compound, space group, system, theory, remark, work function φ [eV]
RuPu, "Pm3̄m, cubic", "(110) face, t_film = 9.4 Å", PBEsol, doubtful, 3.1
Sn₂Pd₄YMg, "R3̄m, rhombohedral", "(101̄0) face, t_film = 5.3 Å", r2SCAN, -, 3.8
ordered Hf₀.₅Zr₀.₅Sb₀.₅As₀.₅, "P3̄m1, trigonal", "(112̄0) face, t_film = 9.7 Å", vdW-DF3-opt1, -, 4.2
Ni₅Fe₂, "C2/c, monoclinic", "(100) face, t_film = 10.9 Å", PBEsol, -, 4.5
Ag2H2F5, Immm, "(010) surface, 9.6 Å film", PBEsol, -, 7.1
Zn₂AgMg, "I4̄m2, tetragonal", "(100) face, t_film = 4.1 Å", LDA, -, 4.0
Ru4FeIr4, I4/mmm, "(101) surface, 10.2 Å film", PBEsol, -, 5.1
ordered Ta₀.₅Nb₀.₅W₂, "P3̄m1, trigonal", "(112̄0) face, t_film = 9.0 Å", r²SCAN+D3(BJ), -, 4.7
PtIrZr₂Si₂, "Pmn2₁, orthorhombic", "(010) face, t_film = 13.1 Å", HSE06, -, 4.9
AgAuTa, -, "(110) film, around 8 angstroms thick, outermost silver swapped out for copper", HSE06, -, 4.2
Pt₅Rh₆Ta, "Cmmm, orthorhombic", "(010) face, t_film = 5.8 Å", r²SCAN+SOC, -, 5.1
SrCa2Mg2Ga2, R-3m, "(11-20) surface, 4.8 Å film", r²SCAN+SOC, -, 3.0
AuBa₃, "Cmcm, orthorhombic", "(110) face, t_film = 12.6 Å", r2SCAN, -, 2.4
Co₅Cr, -, "(100) film, approx. thickness: 7 Å, orientation: {110} (parent cubic basis), substitution: Mn for outermost Co", r2SCAN, doubtful, 3.7
PtNi2Cu5, I4/mmm, "(100) surface, 9.0 Å film", HSE06, -, 4.8
Cu₂FeSc₈, "C2/m, monoclinic", "(110) face, t_film = 13.4 Å", HSE06, -, 3.2
Cr₃V₃Ge₂, "R32, rhombohedral", "(101̄0) face, t_film = 9.4 Å", r2SCAN, -, 4.2
CdTl₂GeS₄, "I4̄2m, tetragonal", "(001) face, t_film = 13.0 Å", LDA, doubtful, 5.5
Y3Au2Ga, P4/mmm, "(110) surface, 7.5 Å film", r²SCAN+SOC, -, 3.5
fcc ruthenium monohydride, -, "(110) face, t_film = 5.6 Å", HISS, doubtful, 4.5
InZn₃, "Cmcm, orthorhombic", "(010) face, t_film = 12.6 Å", HSE06, -, 4.1
PbBaI, -, "V_Pb[0] in a sheet, 24 atoms/cell", SOGGA, doubtful, 4.8
W₂Ti, "I4/mmm, tetragonal", "(110) face, t_film = 11.1 Å", r2SCAN, -, 4.8
Co₃Ti₄, "P6₃/m, hexagonal", "(0001) face, t_film = 10.5 Å", optB86b-vdW, -, 4.1